We ran AM05 on Ta2NbRu3GeSi2 (Amm2) (remark: doubtful: it includes the strain energy of another functional's geometry) and found that its enthalpy of mixing ΔH_mix from the P-62m end members Ta3Ru3GeSi2 and Nb3Ru3GeSi2 is -1.015 meV/atom.